perovskite BaTiO3 with 1 Na for Ba and 1 F for O in 8 formula units, lowest arrangement found, stress-free, space group P1, pseudocubic axes a ≤ b ≤ c by PBEsol on r²SCAN+rVV10 geometries (remark: not checked against measurements; functionals give different space groups) → average BEC of Ba along a 2.71 e, mean Born charge of barium in the b direction 2.75 e, mean barium Born dynamical charge along c 2.89 e, average BEC of Na along a 1.18 e, mean Born charge of sodium in the b direction 1.21 e, mean sodium Born dynamical charge along c 1.15 e
perovskite BaZrO3 with 1 Zn for Zr and 1 O vacancy in 8 formula units, lowest arrangement found, stress-free, space group Cm, pseudocubic axes a ≤ b ≤ c by PBEsol on r²SCAN+rVV10 geometries (remark: not checked against measurements; its symmetry isn't settled) → average BEC of Ba along a 2.69 e, mean Born charge of barium in the b direction 2.69 e, mean barium Born dynamical charge along c 2.84 e, average BEC of Zr along a 5.89 e, mean Born charge of zirconium in the b direction 5.89 e, mean zirconium Born dynamical charge along c 5.63 e
(Nb, N) co-substituted perovskite BaTiO3 (1 Nb on Ti sites and 1 N on O sites per 8 formula units), lowest arrangement found, stress-free, space group Cm, pseudocubic axes a ≤ b ≤ c by PBEsol on r²SCAN+rVV10 geometries (remark: not checked against measurements) → average BEC of Ba along a 2.79 e, mean Born charge of barium in the b direction 2.79 e, mean barium Born dynamical charge along c 2.81 e, average BEC of Ti along a 6.32 e, mean Born charge of titanium in the b direction 6.32 e, mean titanium Born dynamical charge along c 5.75 e
perovskite BaZrO3 with 1 Ba for Zr and 1 O vacancy in 8 formula units, lowest arrangement found, stress-free, space group P1, pseudocubic axes a ≤ b ≤ c by PBEsol on r²SCAN+rVV10 geometries (remark: not checked against measurements) → average BEC of Ba along a 2.72 e, mean Born charge of barium in the b direction 2.83 e, mean barium Born dynamical charge along c 2.83 e, average BEC of Zr along a 5.57 e, mean Born charge of zirconium in the b direction 5.76 e, mean zirconium Born dynamical charge along c 5.76 e